Calculated properties

r2SCAN run on Ba2MgH6 (P-3m1) finished: distance to the next valence band = 0.00 eV